Computed values

## P_Si + H near the Si4O5N2/Si(001) interface, 1.0 Å deep in Si, measured from interface 1
HISS results
remark: one site in one model; the same calculation in HSE06 missed its lab check
transition level above valence band of Si (+2/0): 0.27 eV

## interstitial oxygen near the Si2N2O/Si(001) heterointerface, within amorphous Si2N2O, 4.4 Å off interface 1, attached to 2 Si in charge state q = 0, to 3 Si in charge state q = -2
DFT-r2SCAN results
remark: one site in one model; one charge is only metastable; includes a wider rearrangement of the stack; the same calculation in HSE06 missed its lab check
transition level above valence band of Si (0/-1): 2.26 eV

## near-interfacial V_Si center in a Si3N4-on-Si(001) stack, 9.3 Å from interface 1 into the Si, bonded to 4 Si atoms
DFT-HSE06 results
remark: one site in one model; the defect moves or rebonds away from this site; the carrier is trapped on other atoms nearby; this method missed its lab check
transition level above valence band of Si (-1/-2): 1.01 eV
transition level below conduction band of Si (-1/-2): 0.12 eV
transition level above valence band of amorphous Si3N4 (-1/-2): 2.58 eV
transition level below conduction band of amorphous Si3N4 (-1/-2): 1.86 eV

## Si vacancy with added 4 H near the interface of HfO2 on Si(001), 3.1 Å below the upper HfO2/Si(001) interface (interface 1), in the Si
DFT-HSE06 results
remark: one site in one model; its depth differs with its charge; this method missed its lab check
transition level above valence band of Si (+2/+1): 0.25 eV
transition level above valence band of Si (+1/0): 0.50 eV

## B_Si–H near the SiO2-on-Si(001) interface, model 2, 8.0 Å deep in Si, measured from interface 1
DFT-HSE06 results
remark: one site in one model; one charge is only metastable; the passivant doesn't stay bonded at the defect; its depth differs with its charge; this method missed its lab check
transition level above valence band of Si (0/-2): 1.35 eV
transition level above valence band of Si (-1/-2): 1.35 eV

## O vacancy near the interface of HfO2/SiO2 on Si(001) (model 2), depth 3.7 Å into a-HfO2 from the second SiO2–HfO2 interface (interface 3), bonded to 3 Hf
DFT-HSE06 results
remark: one site in one model; a metastable level; this method missed its lab check
transition level above valence band of Si (+1/0): 1.12 eV
transition level below conduction band of Si (+1/0): 0.01 eV
transition level above valence band of amorphous HfO2 (+1/0): 4.14 eV
transition level below conduction band of amorphous HfO2 (+1/0): 1.42 eV
transition level above valence band of amorphous SiO2 (+1/0): 4.70 eV
transition level below conduction band of amorphous SiO2 (+1/0): 2.77 eV